Computed values

Formula & Space group & Theory & Result \\
\hline
Zr3Cu4 & I4/mmm & DFT-r2SCAN & ε_2 at 0.5 eV excluding the intraband (Drude) term 38; ε_2 at 0.75 eV excluding the intraband (Drude) term 24; ε_2 at 1 eV excluding the intraband (Drude) term 23; ε_2 at 1.25 eV excluding the intraband (Drude) term 25; ε_2 at 1.5 eV excluding the intraband (Drude) term 25; ε_2 at 2 eV excluding the intraband (Drude) term 25 \\
CuCrVS4 & No. 74 & DFT-r2SCAN & resistivity–mean free path product along the worst axis 64.0 ×10⁻¹⁶ Ω m²; spin polarization P of the electric current 70 % \\
Mg2Ag2Ga & No. 36 & DFT-r2SCAN & average volume per atom 18 A^3/atom \\
Mg17AgAl11 & No. 8 & DFT-r2SCAN & Ag–Al nearest-neighbor distance 2.64 Å; nearest-neighbour spacing d(Al–Al) 2.66 Å; Mg–Ag nearest-neighbor distance 2.83 Å; Mg–Al nearest-neighbor distance 2.87 Å; nearest-neighbour spacing d(Mg–Mg) 3.01 Å \\